Calculated properties

[r2SCAN+rVV10] NaCd3 (Fm-3m), (112)-oriented surface: γ_surf = 0.60 J/m2
[r²SCAN] Ni2In-type MnNiGa: E_f = -0.37 eV per atom
[r²SCAN] Y2Pt8B (Amm2): total magnetic moment per atom = 0.00 Bohr magnetons per atom
[r2SCAN, with independent particles] Ba (Im-3m): film extinction coefficient at 193 nm = 0.71, thin-film refractive index (n) at λ = 193 nm = 0.49